- Ag6 Ca1 Ge2 (No. 123): HSE12s density of states within about 0.2 eV of the Fermi level 0.238 states/eV per atom
- Cd2 Ge1 In1 Sr1 (No. 107): r²SCAN (remark: doubtful) volume 25.6 Å³ per atom
- Ba1 Ir1 K2 O4 (No. 119), +2% (001) biaxial strain: M06-SX largest spin moment on one atom 1.844 μB
- Pt1 Se6 Sn1 Zr1 (No. 156), +3% (0001) biaxial strain, out-of-plane dimension fixed: r2SCAN-L calculated smallest direct gap 0.903 eV